First-principles data

| formula | space group | theory | result |
|---|---|---|---|
| La6CO2N2 | C2/m | r²SCAN | lanthanum 5d density of states at the Fermi energy per eV per lanthanum atom 0.56; lanthanum 4f density of states at the Fermi energy per eV per lanthanum atom 0.067; carbon 2p density of states at the Fermi energy per eV per carbon atom 0.071; oxygen 2p density of states at the Fermi energy per eV per oxygen atom 0.039; nitrogen 2p density of states at the Fermi energy per eV per nitrogen atom 0.038 |
| AlB12C2 | Cm | r²SCAN | convex hull distance ΔE_hull 0.0 meV atom⁻¹; atomisation energy per atom 6.32 eV atom⁻¹; calculated density 2.61 g/cm3 |
| Rb2EuI4 | Pbam | r²SCAN+rVV10 | electron occupation of the 4p subshell per rubidium atom 6.0; barycentre of the filled part of the Rb 4p band referenced to the valence band edge Ev -12.31 eV; electron occupation of the 5d subshell per europium atom 1.2; electron occupation of the 4f subshell per europium atom 7.0; barycentre of the filled part of the Eu 4f band referenced to the valence band edge Ev -0.05 eV; electron occupation of the 5p subshell per iodine atom 5.5 |
| Mn2BiTe | P-6m2 | r²SCAN | electron occupation of the 5s subshell per tellurium atom 1.9; barycentre of the filled part of the Te 5s band referenced to the Fermi energy -11.87 eV; electron occupation of the 5p subshell per tellurium atom 4.9; barycentre of the filled part of the Te 5p band referenced to the Fermi energy -3.50 eV |